Computed values

[RPBE//r2SCAN+rVV10] H:Si(100)-2×1 with both atoms of every dimer singly terminated, reaction Si-H* + BMe3 → Si-BMe2* + CH4 (ligand exchange on a hydrogen-ended surface), periodic cell with a 1.18 nm² cross section (remark: not checked against measurements): ΔE‡ relative to the adsorbed reactants = 1.27 eV, energy of the transition state with respect to the infinitely separated reactants = 1.48 eV, reverse energy barrier from the product state before desorption = 1.26 eV, overall barrier E_b (biggest climb from any state to a downstream state, up to and including desorption) = 1.48 eV
[LAK on r2SCAN geometries] a-InGaZnO (In:Ga:Zn = 1:1:2), O atom (bonded to 1 In, 1 Ga and 2 Zn at 1.87 to 2.17 Å), defect-free, melt-quenched sample 8 (remark: such values missed their lab check; a learned potential made the glass): oxygen-17 quadrupolar coupling C_Q = 1.69 MHz
[HSE06-D3(BJ)//r2SCAN+rVV10] hydroxylated monoclinic HfO2(-111) surface with terminal and bridging OH densities of 2.3 and 2.3 nm⁻², respectively, reaction O-H* + SiPh(OMe)3 → O-SiPh(OMe)2* + MeOH (first ligand exchange), 1.31 nm² slab cell (remark: r2SCAN+rVV10 missed its lab check on barriers; a higher saddle may lie on the way; the saddle covers only a later part of the step; the saddle covers only part of the step): energy barrier of the reverse surface reaction, from adsorbed products = 1.62 eV
[DD-PBE0 on r2SCAN geometries] interstitial Rh atom in hydrogenated amorphous silicon containing 10 at.% hydrogen, charge state q = -1, electron chemical potential at midgap, average over the cells' most stable sites (remark: not checked against measurements; a learned potential made the glass; the glass settled further in some cells): dissolution energy with respect to a free Rh atom = -6.77 eV